DFT results

Compound  Symmetry  Case  Functional  Remark  Result
AlN (0001) face with adsorbed fluorine (F/top-layer Al atomic ratio = 0.75)  -  surface Al atom (bonded to F and 3 N; 1.7 Å below the adsorbate-free surface's top heavy atom; one of 3 alike) beside reacted AlCl3 (split into AlCl2 (on Al and F) and Cl (on Al)), 1.00 nm⁻² coverage  r2SCAN on r2SCAN+rVV10 geometries  the slab has an unscreened polarization field; other products may be lower  Bader charge on Al in the ground state 2.43 e; q_Bader(Al) with the core hole (hole charge included) 2.77 e; CLS_max − CLS_min for Al 2p3/2 over like atoms (initial state) 0.06 eV
pristine NiAl(110)  -  surface Al atom (bonded to 6 Ni and 2 Al, and to N of the adsorbate; 0.2 Å above the adsorbate-free surface's top heavy atom) beside intact adsorbed N2H4, 1.08 nm⁻² coverage  r2SCAN on r2SCAN+rVV10 geometries  -  Bader charge on Al in the ground state 1.76 e; q_Bader(Al) with the core hole (hole charge included) 0.34 e
alpha-Al2O3  R-3c  scandium atom occupying an aluminum lattice site (Sc_Al), charge 0, atom: Al with 6 O at 1.86 to 1.97 Å, 3.7 Å from the defect  DFT (r2SCAN)  -  ground-state Bader charge of Al 2.51 e; defect-induced change in the Bader charge on aluminum 0.00 e
pristine RuAl(110)  -  surface Al atom (bonded to 6 Ru and 4 Al, and to I and Hf of the adsorbate; 0.1 Å below the adsorbate-free surface's top heavy atom; one of 2 alike) beside intact adsorbed HfI4, 1.00 nm⁻² coverage  r2SCAN on r2SCAN+rVV10 geometries  partly dissociated, with a bond stretched by over 18%  Bader charge on Al in the ground state 1.93 e; q_Bader(Al) with the core hole (hole charge included) 0.40 e